{"compound": "Ru(0001) slab with an ordered (2×2) overlayer of O adatoms in threefold hcp positions (¼ monolayer)", "system": "surface Ru atom (bonded to 9 Ru, and to C of the adsorbate; 1.2 Å below the adsorbate-free surface's top heavy atom; one of 2 alike) beside intact adsorbed NiCp2, coverage 0.99 per nm²", "method": "PBEsol ΔSCF on r2SCAN+rVV10 geometries", "remark": "its lab check passed, but had no case like this; partly dissociated, with a bond stretched by over 18%", "binding energy of the Ru 3d5/2 photoemission line (zero at the Fermi level, calibrated using one measured line) [eV]": 279.61, "Ru 3d5/2 chemical shift referenced to the substrate's own Ru 3d5/2 line [eV]": -0.38}